Computed values

## monoclinic hafnia [#14], complex formed by a Sc-on-Hf substitution and a W-on-Hf substitution, charge +2, spin 1/2, about C1 symmetry, nucleus: Sc with 7 O at 2.09 to 2.30 Å, part of the defect, 2.18 Å from the atom with the most spin
HSE results
net spin on the atom (in its Voronoi cell): -0.007 electrons
net s spin on the atom (in its PAW sphere): -0.001 electrons
net p spin on the atom (in its PAW sphere): -0.002 electrons
net d spin on the atom (in its PAW sphere): -0.007 electrons